Simulation summary

## orthorhombic BaHgGe2O6 (Pbcn, #60)
r2SCAN meta-GGA results
E_f: -1.84 eV per atom